Simulation summary

Zr₂NO (space group R3̄m, #166)
functional: SevenNet-0 (machine-learned potential)
bulk modulus K: 202 GPa

SnCdZn₄O₆ (space group R3, #146)
functional: CHGNet 0.3.0 (machine-learned potential)
bulk modulus K: 89 GPa

BaGa₂Al₂ (space group Imm2, #44)
functional: MACE-MPA-0 (machine-learned potential)
bulk modulus K: 50 GPa

Sc2InAlN4 (space group Cmmm)
functional: PET-OMat-S (machine-learned potential)
bulk modulus K: 193 GPa